At the r2SCAN molecular dynamics level, one impact of a neutral 4 eV Xe atom on clean (111) surface of platinum (incidence angle 45° from the surface normal, impact parameters 0.92 and 1.05 Å to two top-layer Pt atoms, slab at 0 K, depth measured from the topmost host atom, positive inward) (remark: one trajectory, not a mean) shows a depth z of the projectile 1.3 fs into the simulation of -4.42 Å, a depth z of the projectile 27.2 fs into the simulation of -3.97 Å, a depth z of the projectile 53.7 fs into the simulation of -3.51 Å, a depth z of the projectile 80.2 fs into the simulation of -3.04 Å, a depth z of the projectile 107.2 fs into the simulation of -2.58 Å and a depth z of the projectile 136.1 fs into the simulation of -2.18 Å.

According to r2SCAN molecular dynamics, one impact of a neutral 25 eV Ar atom on (2×1)-reconstructed silicon (100) surface with one bromine atom bonded to each dimer atom (incident along the normal, aimed at a point 0.1 Å from the highest Si atom, on a line that passes 0.77 Å from Br 2.1 Å above the top and 0.10 Å from Si at the top, slab at 0 K, depths below the host's highest atom, negative above it) (remark: one trajectory, not a mean) has a depth z of the projectile 39.3 fs into the simulation of -3.12 Å, a depth z of the projectile 50.3 fs into the simulation of -3.17 Å, a depth z of the projectile 67 fs into the simulation of -3.61 Å, a depth z of the projectile 81.9 fs into the simulation of -4.21 Å, a depth z of the projectile 95.2 fs into the simulation of -4.77 Å and a depth z of the projectile 108.8 fs into the simulation of -5.35 Å.

At the r2SCAN molecular dynamics level, one impact of a neutral 25 eV Ar atom on clean (110) surface of tungsten (at normal incidence, aiming point 0.1 Å from the center of the largest gap between surface atoms, line of incidence 1.57 and 1.73 Å from two surface W atoms, substrate at 0 K, depths relative to the highest substrate atom, positive into the substrate) (remark: one trajectory, not a mean) shows a depth z of the projectile 57.6 fs into the simulation of -0.43 Å, a depth z of the projectile 76.3 fs into the simulation of -1.05 Å, a depth z of the projectile 90.8 fs into the simulation of -1.71 Å, a depth z of the projectile 117.9 fs into the simulation of -3.00 Å and a depth z of the projectile 131.3 fs into the simulation of -3.65 Å.

At the r2SCAN molecular dynamics level, one impact of a neutral 35 eV Ar atom on bare m-HfO2(-111) surface (incident along the normal, aimed at a point 0.1 Å from the highest Hf atom, on a line that passes 1.69 Å from O at the top and 0.10 Å from Hf 0.9 Å below the top, slab at 0 K, depths below the host's highest atom, negative above it) (remark: one trajectory, not a mean) shows a depth z of the projectile 32.7 fs into the simulation of -0.74 Å, a depth z of the projectile 40.7 fs into the simulation of -1.40 Å, a depth z of the projectile 48.3 fs into the simulation of -2.04 Å and a depth z of the projectile 55.8 fs into the simulation of -2.68 Å.